First-principles data

Pb2Co2Sr (I4/mmm), fixed SrCo2Sn2 cell by r²SCAN -> density of electronic states g(E) within roughly 0.2 eV on either side of the Fermi level 0.552 states/eV per atom
GaCuYMg (F-43m) by HSE -> density of electronic states g(E) within roughly 0.2 eV on either side of the Fermi level 0.293 states/eV per atom, mean carrier speed at the Fermi energy 8.598 10⁵ m/s